{"formula": "InGaZnO₄ (amorphous)", "case": "In atom (neighbours O at 2.07, 2.09, 2.18, 2.23 and 2.59 Å; H at 1.83 Å; nearest metal Ga at 3.11 Å; 1.83 Å from the defect) at interstitial H (charge -1; as H on metal; nearest metals In at 1.8 Å, Zn at 2.0 Å, In at 2.2 Å, In at 2.7 Å and Zn at 2.8 Å)", "xc": "LAK ΔSCF on r2SCAN geometries", "remark": "not checked against measurements; a learned potential made the glass; usually not the lowest form at this charge; without the cell's charged background, about 0.2 eV higher per unit of positive charge", "indium 3d core-level binding energy minus its mean value in the film without defects [eV]": -0.49}